First-principles data

HISS run on F on O's site in amorphous In-Ga oxide (In:Ga = 1:2), at an O site originally bonded to Ga at 1.87 Å, Ga at 1.88 Å, Ga at 2.04 Å (remark: a learned potential made the glass; not checked against measurements; one site in one model) finished: E_CBM - E(+/−) = -0.37 eV
r2SCAN run on C (Fd-3m), shear displacement of 1/6[11-2] across the (111) slip plane, glide set, free-hole concentration of 10×10²⁰ cm⁻³ finished: modulus of the Burgers vector for this slip = 1.453 Å
r2SCAN+rVV10 run on amorphous SiO2 with 4.1 F/nm², reaction Si* + F* + CH3OH(g) → Si(OCH3)* + HF(g) at a top Si atom (originally bonded to 3 O and 1 F), 1.45 nm² surface cell (remark: not checked against measurements; one patch of a glass that a learned potential made) finished: ΔE of ligand uptake = 0.32 eV
r2SCAN-D4//ωB97X-D3(BJ) run on the gas-phase dissociation Ru(CO)4(PMe3) → Ru(CO)3(PMe3) + CO (remark: not checked against measurements) finished: dissociation energy at 0 K = 1.66 eV
rev-vdW-DF2 run on Mo(PhEt)2 adsorbed on Mo(110), PhEt: ethylbenzene finished: adsorption zero-point energy difference, adsorbed minus free state = -0.15 eV, q_Bader(ads) = -0.63 e, adsorption-induced work function shift Δφ for a surface area of 1.75 nm² per adsorbate = -1.07 eV, highest harmonic wavenumber of the adsorbate = 3103 cm-1
r2SCAN+rVV10 run on a free-standing (001) film of 8 cation layers cut from polar orthorhombic (Pca21) HfO2, polar axis c, with 1 × (F⁻ added on the positive face and O replaced by F on the negative face) per 26 Å² cell (remark: not checked against measurements) finished: mean cation–F bond length for 2-coordinate F on the negatively polarized surface = 2.13 Å, avg. F Bader charge (bound to 2 cations, negative polar face) = -0.76 e, mean cation–O bond length for 2-coordinate O on the negatively polarized surface = 1.98 Å, avg. O Bader charge (bound to 2 cations, negative polar face) = -1.20 e, mean cation–O bond length for 3-coordinate O on the negatively polarized surface = 2.16 Å, avg. O Bader charge (bound to 3 cations, negative polar face) = -1.35 e
r2SCAN run on wz-GaN alloyed with As at an anion fraction of 8.33%, Ga48N44As4 periodic cell, no epitaxial constraint, relaxed lattice, free of domain walls (remark: the same calculation in r2SCAN+rVV10 missed its lab check) finished: piezo coefficient d33 = 2.5 pm/V, piezo coefficient d31 = -1.2 pm/V, piezo coefficient d15 = -2.5 pm/V, d33,f (clamped film, along c) = 1.91 pm/V
LDA run on wurtzite AlN with 33.3% Lu on the cation sublattice, (0001) film, -1% biaxial strain, one Al32Lu16N48 SQS (remark: not checked against measurements) finished: lattice parameter a = 3.257 Å, c = 5.113 Å
rev-vdW-DF2 run on reaction Zr(N(CH3)2)2* → Zr(N(CH3)2)* + N(CH3)2* on Si-terminated ZrSi2(021) (axes c < a < b) (remark: this method missed its lab check) finished: reaction barrier measured from the adsorbed reactant = 0.89 eV
HSE06 on r2SCAN+rVV10 geometries run on polar orthorhombic (Pca21) HfO2 with Mg on 3.12% of the cation sites and compensating vacancies on 1.56% of the O sites, clamped to the polar phase's (001) plane at +1% biaxial strain, in its own lowest orientation, one quasi-random Hf31MgO63 cell (remark: not checked against measurements) finished: theoretical band gap (counting any defect levels) = 5.39 eV
ωB97X-D3(BJ) run on product complex of the gas-phase protolysis Ru(C2H5)Cp(CO)2 + N2H4 → Ru(NH2NH)(C2H5)(CO)2 + CpH, multiplicity: singlet finished: ΔS(298 K, 1 bar) relative to separated reactants = -169.0 J/(mol K), Hirshfeld group charge Q of the atoms originating from the first reactant = 0.01 e
scalar-relativistic ωB97M-V run on an isolated pair of neutral In and Ir atoms, lowest electronic state found, classical scattering by the repulsive part of the potential, by centre-of-mass energy (remark: not checked against measurements) finished: σMT(E = 100 eV) = 5.55 Å², σMT(E = 300 eV) = 3.64 Å², σMT(E = 1000 eV) = 2.10 Å², σMT(E = 3000 eV) = 1.19 Å²
rev-vdW-DF2 run on Ru(CH3C(O)CHC(CH2)O) on the Ru(10-11) surface finished: d_min(Ru_ads-Ru_surf) = 2.51 Å, smallest bond length between C of the adsorbate and Ru of the surface = 2.19 Å, smallest bond length between O of the adsorbate and Ru of the surface = 2.08 Å, maximum C-C bond length within the adsorbate = 1.51 Å, d_C–O of the adsorbed species = 1.34 Å, d_Ru–C of the adsorbed species = 2.18 Å
scalar-relativistic ωB97M-V run on neon–vanadium neutral-atom pair in isolation, lowest-energy state found, with respect to the isolated atoms (remark: not checked against measurements) finished: interaction energy at a separation of 1.5 Å = 4.816 eV, interaction energy at a separation of 1.6 Å = 2.983 eV, interaction energy at a separation of 1.8 Å = 1.208 eV, interaction energy at a separation of 2 Å = 0.575 eV, interaction energy at a separation of 2.2 Å = 0.340 eV, interaction energy at a separation of 2.4 Å = 0.233 eV
r2SCAN-D4//ωB97X-D3(BJ) run on gas-phase dissociation GeH3(NHMe) → GeH3 + NHMe (remark: not checked against measurements) finished: dissociation energy at 0 K = 2.99 eV
ωB97X-D3(BJ) run on gaseous SiO, name: silicon monoxide finished: net Hirshfeld charge on the Si atom = 0.43 e, net Hirshfeld charge on the O atom = -0.43 e